formula, symmetry, functional, colour CIELAB (L*), colour CIELAB (a*), colour CIELAB (b*), colour CIELAB (C*)
Mg5Zn3, C2/m, r²SCAN, 95, 0.00, 0.00, 0.00
Rh2CuInB, P4/mmm, r²SCAN, 73, -4, 0.00, 4
BaSrSn6, P-6m2, r²SCAN, 83, 2, -1, 2
ZrIrB4, Pbam, r²SCAN, 74, 2, 1, 2
Zr2MnRu, Fm-3m, r²SCAN, 77, 1, 4, 4
BaIr2GaGe, P4/nmm, r²SCAN, 76, 4, -2, 5
Ba2Ag3InSb4, P-4m2, r2SCAN+rVV10, 72, -1, -5, 5
Ti6AlP2, P-62m, r²SCAN, 76, 12, 1, 12
CaSc5Ga6, C2/m, r²SCAN, 79, -1, -2, 2
Mg4Sn, Imma, r²SCAN, 92, 0.00, -1, 1
protactinium dicarbide, I4/mmm, r²SCAN, 69, 1, 9, 10
TiNiRuPt, Pmmm, r²SCAN, 85, -1, 0.00, 2
AgSnTeS4, Imma, r²SCAN, 68, -1, -7, 7
Mg4Ag15In, P4/mmm, r²SCAN, 91, 6, 15, 16
Ba2Mg5In5, Pmmm, r²SCAN, 84, 2, 1, 2
WCo3Ni4, I4/mmm, r²SCAN, 85, 1, 1, 2
BaAg10Ga2, Fmmm, r²SCAN, 90, 1, 5, 5
Sr3Zn2Ga2, C2/m, r²SCAN, 77, -1, 8, 8
Fe2Sc2O7, Fd-3m, r2SCAN+U, 50, 4, -12, 12
TaPd8, I4/mmm, r²SCAN, 81, 2, -1, 2
EuHg, Pm-3m, r²SCAN, 78, 2, -3, 4
Ti3Ir2Ga3, P-62m, r²SCAN, 80, 4, 5, 6
CaIr6Si4, P-6m2, r²SCAN, 76, 1, 4, 4
Hf3In, I4/mmm, r²SCAN, 79, -3, 0.00, 3
TiNi2Pt, Cmcm, r²SCAN, 84, 2, -1, 2
Y2IrCu, Fm-3m, r²SCAN, 69, 5, -1, 5
CaNi2Rh3, P6/mmm, r²SCAN, 87, -1, 0.00, 1
Th2ZrB6C3, P6/mmm, r²SCAN, 72, 3, 8, 8
L12 Mn3Rh, Pm-3m, r²SCAN, 81, -1, 2, 2
LaNiAlN, P4/nmm, r²SCAN, 63, 0.00, -2, 2
CePd2Ga3, P6/mmm, r²SCAN, 77, 1, 7, 7
Nd4MgRu, F-43m, r²SCAN, 81, -1, -2, 2